Computed values

vdW-DF-C09 gives the (110) surface of Rh4Co [I4/m] (4.2 Å film) a net spin moment of 0.86 μB/atom.

r²SCAN gives the (110) face of Ni₂Cu [C2/c, monoclinic] (t_film = 10.7 Å) a net spin moment of 0.42 μB/atom.

HSE06 predicts that the (110) surface of MnRh2Al3 [P4/mmm] (8.3 Å film) has a net spin moment of 0.54 μB/atom.

PBEsol predicts that a thin (001)-oriented layer of MgRuO₄ (~8 Å thick ({101} of the parent tetragonal lattice), outermost O replaced by Se) (remark: doubtful: the cells may be in different spin or electronic states, so their differences needn't come from the stated change) has a net spin moment of 0.18 μB/atom.

r²SCAN predicts that the (10-11) surface of Ta7Fe6 [R-3m] (8.4 Å film) has a net spin moment of 1.04 μB/atom.

LDA gives a thin (010)-oriented layer of CrPt₅ (approximately 12 Å thick, with Ir on the outermost Pt sites) a net spin moment of 0.23 μB/atom.

PBEsol gives the (100) face of SmCoGe [Pnma, orthorhombic] (t_film = 3.6 Å) (remark: doubtful) a net spin moment of 1.69 μB/atom.

HSE06 predicts that the (101̄0) face of Ti₂Cu₃Al [P6₃/mmc, hexagonal] (t_film = 8.5 Å) has a net spin moment of 0.54 μB/atom.